formula	space group	system	theory	remark	result
Si	-	Te_Si-Ga_Si, in its lowest form at each charge	HSE06	a charge isn't stable at this strain	change in formation energy at -2% biaxial strain in the (001) plane in the most favourable orientation (charge 0) 175 meV; change in formation energy at +2% biaxial strain in the (001) plane in the most favourable orientation (charge 0) -284 meV
InGaZnO4	P2/m	Al on Ga's site next to a vacancy of Zn, with its cations ordered, net spin 0 μB at charge 0 and 1 μB at charge -1, in a metastable form at charge 0	DD-r2SCAN	one charge is never the lowest (negative U); may be a broken-symmetry spin state	mass-weighted displacement ΔQ between the charge states (0/-1) 5.34 amu^½ Å; largest displacement of an atom between the charge states (0/-1) 0.30 Å